RPA on RPBE's orbitals, for r2SCAN's lowest face gives C49 HfSi2 in Cmcm a RPA surface energy of 1.58 J m⁻². RPA on RPBE's orbitals, for r2SCAN's lowest face gives rock salt CaPo a RPA surface energy of 0.39 J m⁻². RPA on RPBE's orbitals, for r2SCAN's lowest face predicts that TiNb3C4 in Cmmm has a RPA surface energy of 1.87 J m⁻². RPA on RPBE's orbitals, for r2SCAN's lowest face predicts that delafossite CuAlO2 in R-3m has a RPA surface energy of 1.07 J m⁻².